Calculated properties

We ran r2SCAN+D3(BJ)-ATM on HgZnSe2 in I-42d and found that its computed bandgap is 0.47 eV. When Zr2PbGeS6Se2 in Cm (at 4.5 GPa) is calculated with PBEsol0, the computed bandgap is 1.45 eV. When CdZn5Te6 in R3m is calculated with hybrid DFT (HSE06), the computed bandgap is 1.89 eV. When AgPb2Br5 in C2/c (at 1.5 GPa) is calculated with TASK, the computed bandgap is 3.02 eV. We ran DD-r2SCANH on Rb2Mg3GeP4 in C222 and found that its computed bandgap is 2.07 eV. We ran hybrid DFT (HSE06) on GeBi2Te4 in R-3m and found that its computed bandgap is 1.02 eV. Experimentally, GeBi2Te4 (R-3m) has a band gap of 0.19 eV (trigonal). We ran HISS on AgYScAl in F-43m and found that its computed bandgap is 0.00 eV. When SrZrO3 in R-3c is calculated with DFT (LDA), the computed bandgap is 3.69 eV. We ran HSEsol+SOC on TiIr2Al in I4/mmm and found that its computed bandgap is 0.00 eV. We ran HISS on Ag2CdGeS2Te2 in Fmm2 and found that its computed bandgap is 0.89 eV. We ran rev-vdW-DF2 on NbMoS3Se in P3m1 (-1.5% uniaxial strain along [11-20]) and found that its computed bandgap is 0.00 eV. When HfRhCo4 in F-43m is calculated with r2SCAN+rVV10, the computed bandgap is 0.00 eV. When NaCl-type InAs (-1% biaxial strain in the (001) plane) is calculated with HISS, the computed bandgap is 0.00 eV. In the lab, unstrained InAs (zincblende, F-43m) shows a band gap of 0.36 eV (300 K, direct). We ran DFT (LDA) on MgMnCo2 in P4/mmm (-1.5% biaxial strain in the (001) plane) and found that its computed bandgap is 0.00 eV. When ScHfO2 in P6_3/mmc (on the lattice of ScHfN2) is calculated with OFR2, the computed bandgap is 0.00 eV. We ran hybrid DFT (HSE06) on In3Al2GaSb6 in P31m (+1.5% biaxial strain in the (0001) plane) and found that its computed bandgap is 0.65 eV.